DFT results

Formula	Space group	System	Method	Result
GaTe (gallium(II) telluride)	R-3m	ε_[11-20] = -0.75%, uniaxial	rVV10	lowest zone-center optical phonon frequency (negative if imaginary) 44.34 cm⁻¹
TaZrAs2	P-6m2	-	PET-OMat-S (machine-learned potential)	lowest zone-center optical phonon frequency (negative if imaginary) 77.17 cm⁻¹
GeSiO4	Cmmm	-	r²SCAN	lowest zone-center optical phonon frequency (negative if imaginary) 195.7 cm⁻¹; average lattice thermal conductivity at 300 K 52.49 W/m-K; average lattice thermal conductivity of the isotopically pure crystal at 300 K 54.91 W/m-K
HfWS4	P-6m2	-	r2SCAN+D3(BJ)	lowest zone-center optical phonon frequency (negative if imaginary) 21.34 cm⁻¹
Ge2BiSbSe5	Cm	+1% uniaxial strain along [100]	r²SCAN	lowest zone-center optical phonon frequency (negative if imaginary) -77.28 cm⁻¹
La5Ag	P4/mmm	+2% biaxial strain in the (110) plane	PBEsol	lowest zone-center optical phonon frequency (negative if imaginary) 38.61 cm⁻¹
In5Cd	P4/mmm	-	r²SCAN	lowest zone-center optical phonon frequency (negative if imaginary) 21.17 cm⁻¹
Al3InAs2Sb2	R3m	+3% biaxial strain in (0001), no Poisson relaxation	r²SCAN	lowest zone-center optical phonon frequency (negative if imaginary) 43.49 cm⁻¹